At the PBE+D3 level, a 2D sheet of In₂Ga₄SeS₅ (remark: doubtful) shows an ionization energy of 5.8 eV.
At the r2SCAN level, a neutral Ta vacancy (next to 4 C and 2 N) in TaNbCN (space group Pmm2) (32 atoms per supercell) shows a mean radial shift ⟨Δr⟩ of the defect's first neighbours (negative if inward) of 0.153 Å and a largest host-atom relaxation distance of 0.176 Å.
According to HSE06@PBE, the (0001) surface of beta-Si3N4 (space group P63/m) (7.3 Å film) has an ionization energy of 6.7 eV.
At the AM05 level, La3Sc (space group Imm2) shows a calculated Eg of 0.0 eV.
According to SevenNet-0 (machine-learned potential), substitutional Cd on the Al site (site 1 of 6) in Ta₂NbWAl₁₂ (space group Pmmm) (1 out of 24) has a substitution energy E_sub of 1.4 eV.
According to HSE06, a 2D sheet of ordered W₀.₅Mo₀.₅Te₂ (space group Cm) (layer number N = 1) has a calculated Eg of 1.7 eV.
At the rev-vdW-DF2 level, Mo substituting for Zr in ZrTe5 (space group Cmcm) (1 in 6) shows a calculated E_gap (HOMO-LUMO) of 0.000 eV.
At the PBEsol level, the (001) surface of rock-salt HfN (space group Fm-3m) (13.5 Å film) shows a mean NN distance of 2.199 Å, an extent of the slab's atomic coordinates along the surface normal of 11.38 Å and a minimum nearest-neighbour distance of 2.108 Å.
According to PBE+D4, neutral As on the Ga site in ordered Ga₀.₅Al₀.₅As₀.₅Sb₀.₅ (space group R3m) (biaxially strained by +0.8% in the (0001) plane (ordered-cell indices), supercell of 28 atoms, chemical potentials of the pure elements) (remark: doubtful) has a formation energy of 1.4 eV.
According to r2SCAN+D4, a 2D sheet of Bi₄Sb₂Te₉ (space group Cm) (number of layers: 2) (remark: doubtful) has a conduction band minimum below the vacuum level of 4.2 eV.
At the PBE level, substitutional Sn on the In site (4-fold site) in InAlO₃ (space group Cm) (Sn doping level: 25%) (remark: doubtful) shows a total spin moment per cell of 0.362 μ_B and a maximum local spin moment of 0.105 μ_B.
According to PBEsol, a neutral Ge vacancy (site 1 of 2) in SnGe₂N₄ (space group P2₁/m) (28 atoms per supercell) has a total spin moment per cell of 4 μ_B and a maximum local spin moment of 0.589 μ_B.
According to PBE, HfWN₂(112̄0) surface (space group P6̄m2) (7.4 Å thick film) has a workfunction of 4.2 eV.
At the r2SCAN level, a 2D sheet of ordered W₀.₅Mo₀.₅O₃ (space group Amm2) (number of layers: 2) (remark: doubtful) shows a conduction band minimum below the vacuum level of 8.0 eV.
At the EAM (force field) level, CoAg₃ (space group Pm3̄m) (remark: not the ground state) shows a bulk modulus B0 of 126 GPa.
According to HSE06, ordered AgAl₀.₅Ga₀.₅SeTe (space group C2) has a calculated Eg of 1.6 eV.